Calculated properties

[r²SCAN] amorphous multicomponent oxide with In, Ga and Zn cations in a mole ratio of 2:1:3, O atom (bonded to 1 In, 1 Ga and 2 Zn; 2.62 Å from the defect) at interstitial H (charge -1; as H on metal; nearest metals Zn at 1.6 Å, Zn at 1.7 Å, Zn at 2.8 Å, Zn at 2.8 Å and Ga at 3.0 Å) (remark: such values missed their lab check; a learned potential made the glass; usually not the lowest form at this charge): quadrupole coupling C_Q of ¹⁷O = 1.93 MHz, field-gradient asymmetry η = 0.65
[HSE06 on r2SCAN geometries] amorphous multicomponent oxide with In, Ga and Zn cations in a mole ratio of 2:3:1, O atom (bonded to 1 Ga and 2 Zn at 1.83 to 1.98 Å), defect-free, melt-quenched sample 8 (remark: such values missed their lab check; a learned potential made the glass): quadrupole coupling C_Q of ¹⁷O = 3.78 MHz
[LAK on r2SCAN geometries] amorphous gallium zinc oxide with an atomic Ga:Zn ratio of 1:1, O atom (bonded to 1 Ga and 2 Zn; 3.17 Å from the defect) at interstitial H (charge +1; as a hydroxyl; nearest metals Ga at 2.4 Å, Zn at 2.4 Å, Ga at 3.0 Å, Zn at 3.1 Å and Zn at 3.5 Å) (remark: such values missed their lab check; a learned potential made the glass): quadrupole coupling C_Q of ¹⁷O = 4.01 MHz
[r²SCAN] amorphous In-Zn oxide (In:Zn = 5:1), O atom (bonded to 3 In; 2.53 Å from the defect) at interstitial H (charge -1; as a hydroxyl; nearest metals In at 2.5 Å, In at 2.6 Å, In at 2.6 Å, In at 2.8 Å and In at 2.9 Å) (remark: such values missed their lab check; a learned potential made the glass; it may ionize in a larger cell; metals trap two of the electrons, and in HSE06 such forms are almost never as stable as charge +1): quadrupole coupling C_Q of ¹⁷O = 4.43 MHz, field-gradient asymmetry η = 0.33
[LAK on r2SCAN geometries] amorphous gallium zinc oxide with an atomic Ga:Zn ratio of 5:1, O atom (bonded to 2 Ga and 1 Zn; 3.89 Å from the defect) at interstitial H (charge -1; as a hydroxyl; nearest metals Zn at 2.5 Å, Ga at 2.5 Å, Ga at 2.6 Å, Ga at 2.6 Å and Ga at 2.8 Å) (remark: such values missed their lab check; a learned potential made the glass; metals trap two of the electrons): quadrupole coupling C_Q of ¹⁷O = 5.10 MHz
[r²SCAN] amorphous indium gallium oxide with an atomic In:Ga ratio of 2:1, O atom (bonded to 3 In and 1 Ga at 1.89 to 2.65 Å), defect-free, melt-quenched sample 8 (remark: such values missed their lab check; a learned potential made the glass): quadrupole coupling C_Q of ¹⁷O = 4.65 MHz, field-gradient asymmetry η = 0.26
[r²SCAN] amorphous In-Ga oxide (In:Ga = 1:1), O atom (bonded to 3 In at 2.05 to 2.12 Å), defect-free, quenched sample 5 (remark: such values missed their lab check; a learned potential made the glass): quadrupole coupling C_Q of ¹⁷O = 4.55 MHz, field-gradient asymmetry η = 0.75
[HSE06 on r2SCAN geometries] non-crystalline InGaZnO4 formed by cooling at 270 kelvin per picosecond, O atom (bonded to 2 In and 2 Zn; 3.59 Å from the defect) at an O vacancy with one H 3.0 Å away (charge -1; as H on metal; the missing O was bonded to 1 In, 1 Ga and 1 Zn; the metals nearest to the vacant site are Zn at 1.6 Å, In at 2.0 Å, Ga at 2.5 Å, Zn at 3.1 Å and Zn at 3.5 Å) (remark: such values missed their lab check; a learned potential made the glass; it may ionize in a larger cell; metals trap two of the electrons, and in HSE06 such forms are almost never as stable as charge +1; includes a lasting rearrangement of the glass): quadrupole coupling C_Q of ¹⁷O = 1.51 MHz